{"compound": "FeMgLi₂O₄", "space_group": "C222₁", "method": "r2SCAN+U", "shear modulus [GPa]": 93, "Young modulus [GPa]": 223}
{"compound": "NaFeO2", "space_group": "R3", "method": "DFT-r2SCAN", "shear modulus [GPa]": 21, "Young modulus [GPa]": 54}
{"compound": "MnSr₃O₄", "space_group": "Pmn2₁", "method": "DFT-r2SCAN", "shear modulus [GPa]": 50, "Young modulus [GPa]": 128}
{"compound": "WTcSi", "space_group": "Pnma", "method": "DFT-r2SCAN", "shear modulus [GPa]": 73.7, "Young modulus [GPa]": 203}
{"compound": "Ru₄Co₁₉Lu₆", "space_group": "F-43m", "method": "DFT-r2SCAN", "shear modulus [GPa]": 56, "Young modulus [GPa]": 151}
{"compound": "V₁₁As₁₂", "space_group": "R-3", "method": "DFT-r2SCAN", "shear modulus [GPa]": 64, "Young modulus [GPa]": 159}
{"compound": "Sn₂InV₉", "space_group": "Cmcm", "method": "DFT-PBEsol", "shear modulus [GPa]": 62, "Young modulus [GPa]": 165}
{"compound": "ordered ScSb₀.₅As₀.₅", "space_group": "R-3m", "method": "DFT-r2SCAN", "shear modulus [GPa]": 49, "Young modulus [GPa]": 122}
{"compound": "epsilon-indium(II) selenide", "method": "r2SCAN+rVV10", "shear modulus [GPa]": 15, "Young modulus [GPa]": 39}
{"compound": "YB₄ (yttrium tetraboride)", "space_group": "P4/mbm", "experiment": "Young's modulus 350 GPa", "method": "DFT-r2SCAN", "shear modulus [GPa]": 149, "Young modulus [GPa]": 352}
{"compound": "AlFeTi", "space_group": "Cmcm", "method": "DFT-r2SCAN", "shear modulus [GPa]": 78, "Young modulus [GPa]": 195}
{"compound": "ZnV4S8", "space_group": "F-43m", "method": "DFT-r2SCAN", "shear modulus [GPa]": 46, "Young modulus [GPa]": 116}
{"compound": "Ti3MnN", "space_group": "Pm-3m", "method": "DFT-r2SCAN", "shear modulus [GPa]": 107, "Young modulus [GPa]": 264}
{"compound": "Sc4GaN5", "space_group": "I4/m", "method": "DFT-r2SCAN", "shear modulus [GPa]": 145, "Young modulus [GPa]": 355}
{"compound": "Ba(VO)₂(PO₄)₂·4H₂O", "space_group": "P-1", "method": "r2SCAN+U", "shear modulus [GPa]": 40, "Young modulus [GPa]": 102}
{"compound": "V2WMo", "space_group": "F-43m", "method": "DFT-r2SCAN", "shear modulus [GPa]": 64, "Young modulus [GPa]": 176}
{"compound": "beta-silver(I) iodate", "method": "r2SCAN+rVV10", "shear modulus [GPa]": 16, "Young modulus [GPa]": 42}
{"compound": "VOF (vanadium(III) oxyfluoride)", "space_group": "Pmn2₁", "method": "r2SCAN+U", "shear modulus [GPa]": 73, "Young modulus [GPa]": 190}
{"compound": "PdTe₂ (palladium ditelluride)", "space_group": "R-3m", "method": "DFT-r2SCAN", "shear modulus [GPa]": 13, "Young modulus [GPa]": 35}
{"compound": "CaBaSi", "space_group": "Pnma", "method": "r2SCAN+rVV10", "shear modulus [GPa]": 21, "Young modulus [GPa]": 52}
{"compound": "CoVSi", "space_group": "Pnma", "method": "DFT-r2SCAN", "shear modulus [GPa]": 122, "Young modulus [GPa]": 302}
{"compound": "Tl₂Sb₄S", "space_group": "P-3m1", "method": "r2SCAN+rVV10", "shear modulus [GPa]": 13, "Young modulus [GPa]": 34}
{"compound": "Cr₂NiBeO₅", "space_group": "Pbam", "method": "DFT-r2SCAN", "shear modulus [GPa]": 89, "Young modulus [GPa]": 234}
{"compound": "Mn₃Nb₂Ge", "space_group": "P6₃/mmc", "method": "DFT-r2SCAN", "shear modulus [GPa]": 101, "Young modulus [GPa]": 241}